- Mn(MeCp)(CO)3 adsorbed on α-cristobalite SiO2(101) with 4.9 single silanols per nm², coverage 0.61 per nm², intact: rev-vdW-DF2//r2SCAN+rVV10 (remark: the same calculation in r2SCAN+rVV10 missed its lab check) ΔE_ads (negative means binding) -0.65 eV
- HCOOH adsorbed on hydroxylated monoclinic HfO2(-111), with 2.3 terminal OH, 2.3 bridging OH and 2.3 H2O per nm², coverage 0.76 per nm², intact: HSE06-D3//r2SCAN+rVV10 (remark: not checked against measurements; at best metastable, as a reacted form is lower in r2SCAN+rVV10) ΔE_ads (negative means binding) -1.20 eV
- Bi(NMe2)3 adsorbed on hydroxylated α-Al2O3(0001), with 15.3 bridging OH per nm², coverage 0.73 per nm², intact: rev-vdW-DF2//r2SCAN+rVV10 (remark: not checked against measurements) ΔE_ads (negative means binding) -1.11 eV
- SiCl4 adsorbed on Si(100)-(2×1), with one Cl on each dimer atom, coverage 0.85 per nm², intact: CCSD(T)-corrected RPA+rSE//r2SCAN+rVV10 (remark: not checked against measurements) ΔE_ads (negative means binding) -0.28 eV